{"formula": "ordered Ta0.5Nb2.5Sn", "sg": "P4/mmm, tetragonal", "xc": "r2SCAN", "shear modulus [GPa]": 73, "Young's modulus (Y) [GPa]": 190}
{"formula": "In2BrCl2", "sg": "P4/mmm, tetragonal", "xc": "r²SCAN+rVV10", "shear modulus [GPa]": 10, "Young's modulus (Y) [GPa]": 27}
{"formula": "AlS", "sg": "Pnma", "xc": "r2SCAN", "shear modulus [GPa]": 21, "Young's modulus (Y) [GPa]": 49}
{"formula": "NiCrO2", "sg": "C2/m, monoclinic", "xc": "r2SCAN", "shear modulus [GPa]": 67, "Young's modulus (Y) [GPa]": 179}
{"formula": "LuPd2Au2", "sg": "Cmmm, orthorhombic", "xc": "r2SCAN", "shear modulus [GPa]": 52, "Young's modulus (Y) [GPa]": 140}
{"formula": "ScNb2C2N", "sg": "I4/mmm, tetragonal", "xc": "r2SCAN", "shear modulus [GPa]": 198, "Young's modulus (Y) [GPa]": 478}
{"formula": "Ca3Ga4Al7", "sg": "C2/m, monoclinic", "xc": "r2SCAN", "shear modulus [GPa]": 42, "Young's modulus (Y) [GPa]": 103}
{"formula": "NaCl-type tin monophosphide", "xc": "r2SCAN", "shear modulus [GPa]": 50, "Young's modulus (Y) [GPa]": 125}
{"formula": "BiMgGaS4", "sg": "P4/nnc", "xc": "r²SCAN+rVV10", "shear modulus [GPa]": 20, "Young's modulus (Y) [GPa]": 51}
{"formula": "Ti6IrNbO16", "sg": "C2, monoclinic", "xc": "r²SCAN+U", "shear modulus [GPa]": 103, "Young's modulus (Y) [GPa]": 268}
{"formula": "Zr5Al3", "sg": "I4/mcm, tetragonal", "xc": "PBEsol", "shear modulus [GPa]": 44, "Young's modulus (Y) [GPa]": 117}
{"formula": "GaCrVO4Cl", "sg": "P-1, triclinic", "xc": "r²SCAN+U", "shear modulus [GPa]": 52, "Young's modulus (Y) [GPa]": 132}
{"formula": "aluminum vanadate", "sg": "P-1, triclinic", "xc": "r²SCAN+U", "shear modulus [GPa]": 60, "Young's modulus (Y) [GPa]": 155}
{"formula": "TiSn7O16", "sg": "Cmmm, orthorhombic", "xc": "r2SCAN", "shear modulus [GPa]": 101, "Young's modulus (Y) [GPa]": 260}
{"formula": "KNaLiAs", "sg": "R3m, rhombohedral", "xc": "PBEsol", "shear modulus [GPa]": 12, "Young's modulus (Y) [GPa]": 28}
{"formula": "Pd2AgSi3Sb2P6", "sg": "I-42m, tetragonal", "xc": "PBEsol", "shear modulus [GPa]": 45, "Young's modulus (Y) [GPa]": 117}
{"formula": "Pt5P5HS5Cl2", "sg": "Cc, monoclinic", "xc": "r2SCAN", "shear modulus [GPa]": 23, "Young's modulus (Y) [GPa]": 58}
{"formula": "Ta3VO8", "sg": "Cmmm, orthorhombic", "xc": "r2SCAN", "shear modulus [GPa]": 103, "Young's modulus (Y) [GPa]": 269}
{"formula": "K2NaSbSeS3", "sg": "P21, monoclinic", "xc": "r²SCAN+rVV10", "shear modulus [GPa]": 10, "Young's modulus (Y) [GPa]": 27}
{"formula": "NiBe2Al4", "sg": "Cmcm, orthorhombic", "xc": "r2SCAN", "shear modulus [GPa]": 71, "Young's modulus (Y) [GPa]": 178}
{"formula": "InSn3As", "sg": "Cc, monoclinic", "xc": "r²SCAN+rVV10", "shear modulus [GPa]": 25, "Young's modulus (Y) [GPa]": 63}
{"formula": "CuNb2O6", "sg": "P21/c", "xc": "r²SCAN+U", "shear modulus [GPa]": 61, "Young's modulus (Y) [GPa]": 163}
{"formula": "trisodium phosphate", "sg": "R3c, rhombohedral", "xc": "r2SCAN", "shear modulus [GPa]": 30.3, "Young's modulus (Y) [GPa]": 75.7}
{"formula": "sodium orthotantalate", "sg": "C2/c, monoclinic", "xc": "r²SCAN+rVV10", "shear modulus [GPa]": 56, "Young's modulus (Y) [GPa]": 138}